Computed values

At the optB86b-vdW on r2SCAN geometries level, Sn<sub>Ta</sub> in N1 Ta2 [P-31m] (remark: not checked against measurements) shows a solution energy (against bulk Sn and bulk Ta) of 3.63 eV.

According to B3LYP-D4/C-PCM, the first intermediate in the aqueous cleavage of the Si-Sn bond of SiH3-SnH3 (a cluster model of SiGeSn) by F⁻ (3 further explicit waters, etchant at 1 mol/L, associative path; at this point: adduct) has a Si-Sn distance (bond to the leaving group) of 3.044 Å, a Si-F distance (new bond) of 1.733 Å and an angle between the new bond and the bond to the leaving group of 180 degrees.

According to PBEsol, NaCl-type AlN with 12.5% Mg and 12.5% Zr substitution on the cation sublattice (no applied stress, one SQS realization with cell contents Al<sub>36</sub>Mg<sub>6</sub>Zr<sub>6</sub>N<sub>48</sub>) (remark: the same calculation in r2SCAN+rVV10 missed its lab check) has an energy relative to the wurtzite phase of 89.5 meV per formula unit.

According to r2SCAN on HSE06 geometries, a nearest-neighbor H<sub>i</sub>–Mg<sub>Si</sub> pair in 4H-SiC (4H polytype, charge +1, spin 1, on the quasi-cubic site of Si, about Cs symmetry, nucleus: Mg with 4 C at 2.10 to 2.16 Å, part of the defect, 2.13 Å from the atom with the most spin) (remark: the isotropic part lacks core polarization) has an isotropic ²⁵Mg hyperfine coupling a of 6.81 MHz and an axial ²⁵Mg hyperfine coupling b (A∥ = a + 2b) of 1.37 MHz.

At the LAK on r2SCAN geometries level, an In atom (bonded to 6 O; 3.01 Å from the defect) at an O vacancy holding two H (charge +2; as one H on metal and a hydroxyl; the missing O was bonded to 4 In and 1 Zn; nearest metals Zn at 2.0 Å, In at 2.3 Å, In at 2.6 Å, In at 2.7 Å and In at 2.8 Å) in amorphous indium-zinc oxide (5:1 In:Zn) (remark: such values missed their lab check, which had only other elements; a learned potential made the glass) shows a quadrupole coupling C_Q of ¹¹⁵In of 186 MHz.

At the PBEsol level, a rutile TiO<sub>2</sub> supercell (12 formula units) containing 1 oxygen vacancy and 1 Ba substituting for Ti (stress-free P1 structure, lowest-energy arrangement identified) (remark: not checked against measurements; the rutile cell is probably only metastable; the rutile cell is partly reconstructed; the rutile cell can't hold a distortion that may lower it) shows a lowest zone-center optical phonon (35-atom cell, no LO-TO splitting) of 50 cm-1 and a highest zone-center optical phonon (35-atom cell, no LO-TO splitting) of 917 cm-1.

According to PBE0-D3(BJ) on r2SCAN+rVV10 geometries, the reaction Hf-O + HF → Hf-F + H-O of one molecule with one Hf-O bond in HfAl<sub>2</sub>O<sub>5</sub> with an amorphous structure (a single typical 2.29 Å bond between the attacked Hf (bound to 7 O) and the leaving O (bound to 3 Hf, angles to the bond 94° and 103°)) (remark: a learned potential made the glass; the molecule falls apart with no barrier) has a computed gap of the cell at Γ (in the product) of 6.51 eV.

At the HSE06 on r2SCAN geometries level, the (11-20) prismatic stacking fault in Cd1 Se1 [P6<sub>3</sub>mc] (fault vector 1/2[1-101], fault spacing 31 Å) (remark: not checked against measurements; a shift away from the gap comes only from the repetition) shows a computed band gap narrowing of 0.032 eV, a valence band edge relative to the perfect crystal's of 0.060 eV and a conduction band edge relative to the perfect crystal's of 0.028 eV.

According to RPBE, Al grain-boundary diffusion in fcc Cu along the Σ5 (210)[001] symmetric tilt boundary (remark: the same calculation in r2SCAN missed its lab check) has a segregation energy from its most stable site in bulk Cu (negative if bound) of -0.09 eV.

According to ωB97M-V without VV10//ωB97X-D3(BJ), gaseous MoO2Cl2(SMe2) (name: dichloro(dimethyl sulfide)dioxomolybdenum) (remark: not checked against measurements) has a mean static electronic polarizability of 18.4 Å³.

At the RPBE ΔSCF on r2SCAN+rVV10 geometries level, an O atom (bonded to H and C, and to Rh of the surface) of intact adsorbed iPrOH on clean Rh(111) surface (coverage 1.01 × 10¹⁴ cm⁻²) shows a core-level O 1s binding energy (from the Fermi level, calibrated to one measured line) of 532.62 eV.

According to r2SCAN with HSE06 band edges, N on P's site in zinc-blende AlP [F-43m] (with the pure elements as reservoirs) (remark: not checked against measurements) has a formation energy with Fermi level in mid gap of 0.02 eV and a most stable charge with Fermi level in mid gap of 0.00 e.